DFT results

## chlorinated m-HfO2(-111) with 2.3 on-top Cl and 6.9 bridge-site Cl per nm², recoil ejection of HfCl3 from the surface, collective outward surface-normal recoil of 17.21 eV on HfCl3 with its co-shared ligands, 4 Hf-O and 5 Cl-Hf substrate bonds, Hf 2.16 Å below the highest atom, 1.31 nm² cell, 0 K, one trajectory
r2SCAN molecular dynamics results
remark: may be off, as the trajectory didn't conserve energy well
surface-normal KE of HfCl3 at 160.53 fs: 2.67 eV
surface-normal KE of HfCl3 at 199.53 fs: 2.29 eV
surface-normal KE of HfCl3 at 238.53 fs: 2.15 eV
surface-normal KE of HfCl3 at 280.53 fs: 1.90 eV
surface-normal KE of HfCl3 at 325.53 fs: 1.77 eV
surface-normal KE of HfCl3 at 370.52 fs: 1.92 eV